DFT results

According to r²SCAN, Ir₅La₇ [C2/m, #12] has a per-atom electron population of the occupied La(5d) states of 2.1, a lanthanum 5d band centre (filled states only, Fermi level at zero) of -2.44 eV, a per-atom electron population of the occupied La(4f) states of 0.2, a lanthanum 4f band centre (filled states only, Fermi level at zero) of -2.11 eV, a per-atom electron population of the occupied Ir(5d) states of 8.1 and an iridium 5d band centre (filled states only, Fermi level at zero) of -2.39 eV.
According to r²SCAN, Be₂CdSe₃ [Fdd2, #43] has a per-atom electron population of the occupied Cd(4d) states of 10, a mean energy of the filled cadmium 4d states measured from the valence band edge of -7.92 eV, a per-atom electron population of the occupied Se(4p) states of 4.6 and a mean energy of the filled selenium 4p states measured from the valence band edge of -2.48 eV.
At the r²SCAN level, Sr2RhAg [P4/mmm] shows a per-atom electron population of the occupied Rh(4d) states of 9.0, a rhodium 4d band centre (filled states only, Fermi level at zero) of -1.50 eV, a per-atom electron population of the occupied Ag(4d) states of 9.9 and a silver 4d band centre (filled states only, Fermi level at zero) of -4.98 eV.
According to r²SCAN, Br₃Eu₅O₁₀Se₂ [C2/m, #12] has a per-atom electron population of the occupied Br(4p) states of 5.4, a mean energy of the filled bromine 4p states measured from the valence band edge of -1.25 eV, a per-atom electron population of the occupied O(2p) states of 4.8 and a mean energy of the filled oxygen 2p states measured from the valence band edge of -2.84 eV.
According to r2SCAN+rVV10, La₄PS₂Sn [P2/m, #10] has a per-atom electron population of the occupied La(5d) states of 2.0, a per-atom electron population of the occupied La(4f) states of 0.2, a lanthanum 4f band centre (filled states only, Fermi level at zero) of -2.06 eV, a per-atom electron population of the occupied Sn(5s) states of 1.3, a tin 5s band centre (filled states only, Fermi level at zero) of -6.79 eV and a per-atom electron population of the occupied Sn(5p) states of 2.9.
According to r²SCAN, NiPt₃ [I4/mmm, #139] has a per-atom electron population of the occupied Ni(3d) states of 8.7, a nickel 3d band centre (filled states only, Fermi level at zero) of -2.06 eV, a per-atom electron population of the occupied Pt(5d) states of 8.9 and a platinum 5d band centre (filled states only, Fermi level at zero) of -3.63 eV.
According to r²SCAN, HfN₄TaTi₂ [P2/m, #10] has a per-atom electron population of the occupied N(2p) states of 4.2 and a nitrogen 2p band centre (filled states only, Fermi level at zero) of -5.99 eV.
At the r2SCAN+rVV10 level, Ag₄Cl₆F [C2, #5] shows a per-atom electron population of the occupied Ag(4d) states of 9.6, a silver 4d band centre (filled states only, Fermi level at zero) of -3.14 eV, a per-atom electron population of the occupied Cl(3p) states of 5.5, a chlorine 3p band centre (filled states only, Fermi level at zero) of -2.81 eV, a per-atom electron population of the occupied F(2p) states of 5.7 and a fluorine 2p band centre (filled states only, Fermi level at zero) of -4.01 eV.
At the r²SCAN level, AlAuBa₂Zn₆ [C2/m, #12] shows a per-atom electron population of the occupied Al(3p) states of 3.7 and an aluminum 3p band centre (filled states only, Fermi level at zero) of -2.61 eV.
According to r²SCAN, scandium trialuminide (ScAl₃) [R3̄m, #166] has a per-atom electron population of the occupied Sc(3d) states of 2.2, a scandium 3d band centre (filled states only, Fermi level at zero) of -2.11 eV, a per-atom electron population of the occupied Al(3p) states of 2.2 and an aluminum 3p band centre (filled states only, Fermi level at zero) of -3.70 eV.
At the r²SCAN level, AlIrPdTi [I4̄m2, #119] shows a per-atom electron population of the occupied Ti(3d) states of 2.8, a titanium 3d band centre (filled states only, Fermi level at zero) of -2.80 eV, a per-atom electron population of the occupied Ir(5d) states of 8.1, an iridium 5d band centre (filled states only, Fermi level at zero) of -3.47 eV, a per-atom electron population of the occupied Pd(4d) states of 9.2 and a palladium 4d band centre (filled states only, Fermi level at zero) of -4.33 eV.
According to r²SCAN, P₄Ti₇ [C2/m, #12] has a per-atom electron population of the occupied Ti(3d) states of 3.0, a titanium 3d band centre (filled states only, Fermi level at zero) of -1.78 eV, a per-atom electron population of the occupied P(3p) states of 3.9 and a phosphorus 3p band centre (filled states only, Fermi level at zero) of -4.12 eV.
At the r²SCAN level, Al₃La₂Mg [P6₃/mmc, #194] shows a per-atom electron population of the occupied La(5d) states of 2.5, a lanthanum 5d band centre (filled states only, Fermi level at zero) of -1.84 eV, a per-atom electron population of the occupied La(4f) states of 0.1, a lanthanum 4f band centre (filled states only, Fermi level at zero) of -1.24 eV, a per-atom electron population of the occupied Al(3p) states of 2.3 and an aluminum 3p band centre (filled states only, Fermi level at zero) of -2.34 eV.
According to r2SCAN+rVV10, ordered Hg₀.₅Cd₀.₅At₂ [P4̄m2, #115] has a per-atom electron population of the occupied Hg(5d) states of 10, a mean energy of the filled mercury 5d states measured from the valence band edge of -6.45 eV, a per-atom electron population of the occupied Cd(4d) states of 10, a mean energy of the filled cadmium 4d states measured from the valence band edge of -8.32 eV, a per-atom electron population of the occupied At(6p) states of 5.4 and a mean energy of the filled astatine 6p states measured from the valence band edge of -1.68 eV.
According to r²SCAN, CuAu6In [P4/mmm] has a per-atom electron population of the occupied In(5p) states of 2.4 and an indium 5p band centre (filled states only, Fermi level at zero) of -4.42 eV.
According to r²SCAN, Be₂₂Re [Fd3̄m, #227] has a per-atom electron population of the occupied Re(5d) states of 6.1 and a rhenium 5d band centre (filled states only, Fermi level at zero) of -3.13 eV.
At the r2SCAN+U+rVV10 level, Br₈CsSn₂V [P1̄, #2] shows a per-atom electron population of the occupied Cs(5p) states of 6.0, a mean energy of the filled cesium 5p states measured from the valence band edge of -7.28 eV, a per-atom electron population of the occupied Sn(5s) states of 1.9, a mean energy of the filled tin 5s states measured from the valence band edge of -4.90 eV, a per-atom electron population of the occupied Sn(5p) states of 1.5 and a per-atom electron population of the occupied V(3d) states of 3.5.
At the r²SCAN level, NiCu5Ge2 [Pbam] shows a per-atom electron population of the occupied Ni(3d) states of 8.9, a nickel 3d band centre (filled states only, Fermi level at zero) of -1.91 eV, a per-atom electron population of the occupied Cu(3d) states of 9.7, a copper 3d band centre (filled states only, Fermi level at zero) of -3.41 eV, a per-atom electron population of the occupied Ge(4s) states of 1.6 and a germanium 4s band centre (filled states only, Fermi level at zero) of -9.31 eV.
At the r2SCAN+U level, BiLa₃Mn₈O₂₀ [Pm, #6] shows a per-atom electron population of the occupied La(5d) states of 1.1, a mean energy of the filled lanthanum 5d states measured from the valence band edge of -3.25 eV, a per-atom electron population of the occupied La(4f) states of 0.2, a mean energy of the filled lanthanum 4f states measured from the valence band edge of -2.23 eV, a per-atom electron population of the occupied Bi(6s) states of 1.8 and a mean energy of the filled bismuth 6s states measured from the valence band edge of -7.96 eV.
At the r²SCAN level, AlGa₂Ta₅ [I4/mcm, #140] shows a per-atom electron population of the occupied Ta(5d) states of 4.0, a tantalum 5d band centre (filled states only, Fermi level at zero) of -2.07 eV, a per-atom electron population of the occupied Ga(4s) states of 1.1, a gallium 4s band centre (filled states only, Fermi level at zero) of -7.22 eV, a per-atom electron population of the occupied Ga(4p) states of 2.5 and a gallium 4p band centre (filled states only, Fermi level at zero) of -2.96 eV.
According to r2SCAN+U+rVV10, Cl₆Cs₂CuNi [I4/mmm, #139] has a per-atom electron population of the occupied Cl(3p) states of 5.6 and a mean energy of the filled chlorine 3p states measured from the valence band edge of -1.49 eV.
At the r²SCAN level, AsNaNb₂O₈ [P2₁/c, #14] shows a per-atom electron population of the occupied O(2p) states of 4.9 and a mean energy of the filled oxygen 2p states measured from the valence band edge of -2.23 eV.
According to r²SCAN, AuCuGaMg₃Y₃ [P6̄, #174] has a per-atom electron population of the occupied Ga(4s) states of 1.3, a gallium 4s band centre (filled states only, Fermi level at zero) of -6.19 eV, a per-atom electron population of the occupied Ga(4p) states of 3.0 and a gallium 4p band centre (filled states only, Fermi level at zero) of -1.61 eV.
According to r²SCAN, Au₆Ba₁₂N [R3̄, #148] has a per-atom electron population of the occupied Ba(5p) states of 6.0, a barium 5p band centre (filled states only, Fermi level at zero) of -14.53 eV, a per-atom electron population of the occupied Au(5d) states of 9.8, a gold 5d band centre (filled states only, Fermi level at zero) of -4.82 eV, a per-atom electron population of the occupied N(2p) states of 4.8 and a nitrogen 2p band centre (filled states only, Fermi level at zero) of -2.19 eV.
According to r2SCAN+rVV10, C₂₄H₂₈EuLiN₈S₄ [C2, #5] has a per-atom electron population of the occupied N(2p) states of 3.6, a mean energy of the filled nitrogen 2p states measured from the valence band edge of -4.36 eV, a per-atom electron population of the occupied H(1s) states of 0.6, a mean energy of the filled hydrogen 1s states measured from the valence band edge of -5.51 eV, a per-atom electron population of the occupied S(3p) states of 4.3 and a mean energy of the filled sulfur 3p states measured from the valence band edge of -1.43 eV.
According to r²SCAN, As₃NiRh₄Y₂ [P4̄m2, #115] has a per-atom electron population of the occupied As(4s) states of 1.5, an arsenic 4s band centre (filled states only, Fermi level at zero) of -12.42 eV, a per-atom electron population of the occupied As(4p) states of 3.6 and an arsenic 4p band centre (filled states only, Fermi level at zero) of -4.75 eV.
At the r²SCAN level, Ag₂Ga₈Pt [C2/m, #12] shows a per-atom electron population of the occupied Pt(5d) states of 8.9, a platinum 5d band centre (filled states only, Fermi level at zero) of -4.46 eV, a per-atom electron population of the occupied Ag(4d) states of 9.7, a silver 4d band centre (filled states only, Fermi level at zero) of -5.61 eV, a per-atom electron population of the occupied Ga(4s) states of 1.2 and a gallium 4s band centre (filled states only, Fermi level at zero) of -6.41 eV.
According to r2SCAN+rVV10, Ba₄IrSe [C2/m, #12] has a per-atom electron population of the occupied Ba(5p) states of 6.0, a barium 5p band centre (filled states only, Fermi level at zero) of -14.20 eV, a per-atom electron population of the occupied Ir(5d) states of 8.9, an iridium 5d band centre (filled states only, Fermi level at zero) of -1.91 eV, a per-atom electron population of the occupied Se(4p) states of 5.5 and a selenium 4p band centre (filled states only, Fermi level at zero) of -3.52 eV.
At the r²SCAN level, LaMn₃Si₂ [C2/m, #12] shows a per-atom electron population of the occupied La(5d) states of 2.3, a lanthanum 5d band centre (filled states only, Fermi level at zero) of -2.44 eV, a per-atom electron population of the occupied La(4f) states of 0.2, a lanthanum 4f band centre (filled states only, Fermi level at zero) of -1.72 eV, a per-atom electron population of the occupied Mn(3d) states of 5.6 and a manganese 3d band centre (filled states only, Fermi level at zero) of -3.22 eV.
At the r²SCAN level, Ge₇La₃Ni₂ [Cmmm, #65] shows a per-atom electron population of the occupied La(5d) states of 2.3, a lanthanum 5d band centre (filled states only, Fermi level at zero) of -2.92 eV, a per-atom electron population of the occupied La(4f) states of 0.2, a lanthanum 4f band centre (filled states only, Fermi level at zero) of -1.64 eV, a per-atom electron population of the occupied Ni(3d) states of 8.9 and a nickel 3d band centre (filled states only, Fermi level at zero) of -2.30 eV.
According to r²SCAN, AlMgZn₁₁ [C2/m, #12] has a per-atom electron population of the occupied Zn(3d) states of 10, a zinc 3d band centre (filled states only, Fermi level at zero) of -7.98 eV, a per-atom electron population of the occupied Al(3p) states of 3.6 and an aluminum 3p band centre (filled states only, Fermi level at zero) of -4.37 eV.
At the r²SCAN level, BaPd₂S₃ [P4₁2₁2, #92] shows a per-atom electron population of the occupied Ba(5p) states of 6.0, a mean energy of the filled barium 5p states measured from the valence band edge of -12.91 eV, a per-atom electron population of the occupied Pd(4d) states of 8.9, a mean energy of the filled palladium 4d states measured from the valence band edge of -2.69 eV, a per-atom electron population of the occupied S(3p) states of 4.8 and a mean energy of the filled sulfur 3p states measured from the valence band edge of -2.85 eV.